| formula | symmetry | system | theory | remark | result |
|---|---|---|---|---|---|
| ordered Sc₀.₁₂₅Al₀.₈₇₅N | Cm, #8 | Sb on the Sc site (Sb(Sc)), chemically ordered alloy | r2SCAN with HSE06 band edges | - | highest stable charge 2 e |
| molecular H₂ at an interstitial site in a-InGaZnO₄ with a reduced density of 5.53 g/cm³ | - | average over void-adjacent sites, EF = EC, referenced to gas-phase H₂ | DFT-r2SCAN | a learned potential made the glass; not checked against measurements | formation energy (charge 0, where H2 stays whole) -0.03 eV |
| surface reaction Pt(CH₂CHCH₂)* → Pt(CH₂CHCH)* + H* on the Si-terminated PtSi(011) surface (axes b < a < c) | - | - | r2SCAN+rVV10//rev-vdW-DF2 | the same calculation in rev-vdW-DF2 missed its lab check; the barrier may be too low, as DFT didn't follow the whole path | activation barrier from the adsorbed reactant 1.10 eV |
| β-Si₃N₄ | - | defect pair of a N monovacancy and Ge on the Si site (V(N)–Ge(Si)), N site with Si coordination number 3 and average bond distance 1.73 Å, supercell moment 0 μB for charge +1, 1 μB for charge 0, metastable atomic arrangement for charge +1 | r2SCAN + one-dimensional multiphonon theory with HSE06 coupling | from an extrapolated curve; other routes probably dominate; depends on where the coupling is taken; such values missed their lab check badly, and real capture can be far faster | direct multiphonon capture cross-section at 300 K (electron capture at charge +1) 1.9e-22 cm² |
| hexagonal GaN | - | defect pair of a Ga monovacancy and Ge on the Ga site (V(Ga)–Ge(Ga)), charge +1, spin 3/2, about C1 symmetry, nucleus: Ga with 4 N at 1.92 to 1.97 Å, 5.18 Å from the atom with the most spin | r2SCAN on HSE06 geometries | the ground state is unsure; the isotropic part lacks core polarization; in a test radical the isotropic part was over 25% off the all-electron value | isotropic ⁶⁹Ga hyperfine coupling a -38.0 MHz; axial ⁶⁹Ga hyperfine coupling b (A∥ = a + 2b) -0.35 MHz |
| TS structure for the gas-phase reaction between HfI₄ and SiF(OH)(OSiH₃)₂ forming Hf(OSiF(OSiH₃)₂)I3 with loss of HI | - | singlet path; second reactant: a molecular model of a silanol beside a fluoride; surface modeled: silica | ωB97X-D3(BJ) | another of the model's groups binds in the highest saddle, which may lie too low | H-I distance (forming bond) 1.74 Å; H-I Mayer bond order (forming bond) 0.71 |
| heavily Te-doped 4H-SiC (P6_3mc) with 2.08% substitution on the C sublattice (1.0×10²¹ cm⁻³) | - | periodic array of neutral dopants, site beside 4 Si (hexagonal), at the undoped r2SCAN lattice, site symmetry m, no spin-orbit coupling | LAK on r2SCAN geometries | not checked against measurements; another form is close in energy, and other methods may prefer it | calculated mean energy of the impurity band in the gap (above the valence band edge) 2.02 eV; calculated bottom of the impurity band in the gap (above the valence band edge) 1.64 eV; calculated top of the impurity band in the gap (above the valence band edge) 2.14 eV; filling of the impurity band in the gap 100 %; share on Te of the impurity band in the gap 6 %; share on Te's neighbors of the impurity band in the gap 24 % |
| non-crystalline Ga-Zn oxide of metal composition Ga:Zn = 1:5 | - | O atom (neighbours Zn at 1.96 Å (which has 4 O), Zn at 2.01 Å (4 O), Zn at 2.06 Å (4 O), Zn at 2.08 Å (4 O); 2.47 Å from the defect) with the most spin in its sphere at interstitial H (charge 0; as H on metal; nearest metals Zn at 1.7 Å, Zn at 1.8 Å, Zn at 3.0 Å, Zn at 3.2 Å and Zn at 3.3 Å) | DFT-r2SCAN | a learned potential made the glass; this form is never the stable one in HSE06 | net s spin on the atom (in its PAW sphere) 0.004 electrons; net p spin on the atom (in its PAW sphere) 0.159 electrons |
| amorphous multicomponent oxide with In, Ga and Zn cations in a mole ratio of 4:1:1 | - | O atom (bonded to 1 Ga and 3 Zn at 1.83 to 2.19 Å), quenched structure 1, no defects | DFT-r2SCAN | such values missed their lab check; a learned potential made the glass | quadrupole coupling C_Q of ¹⁷O -1.36 MHz; field-gradient asymmetry η 0.43 |
| Ti(CH₃CH(CH₃)O)(NH₂) on the mixed N/Ti termination of TiN(100) | - | - | rev-vdW-DF2 | - | C-O bond length within the adsorbate 1.42 Å; Ti-N bond length within the adsorbate 2.03 Å |
| rutile (TiO₂) | - | Pt on the Ti site (Pt(Ti)) | DD-RSH-CAM | - | distance from the Pt atom to its nearest neighbour, O (charge +2) 1.93 Å; displacement of the Pt atom from the lattice site (charge +2) 0.01 Å; distance from the Pt atom to its nearest neighbour, O (charge +1) 1.93 Å; displacement of the Pt atom from the lattice site (charge +1) 0.01 Å; distance from the Pt atom to its nearest neighbour, O (charge 0) 1.99 Å; displacement of the Pt atom from the lattice site (charge 0) 0.00 Å |
| non-crystalline In-Zn oxide of metal composition In:Zn = 1:3 | - | Zn atom (bonded to 4 O; 2.73 Å from the defect) at interstitial H (charge +1; as a hydroxyl; nearest metals Zn at 2.3 Å, Zn at 2.3 Å, Zn at 2.5 Å, Zn at 2.5 Å and In at 2.6 Å) | LAK on r2SCAN geometries | such values missed their lab check; a learned potential made the glass; the sign means little, as η is near 1 | quadrupole coupling C_Q of ⁶⁷Zn -11.2 MHz |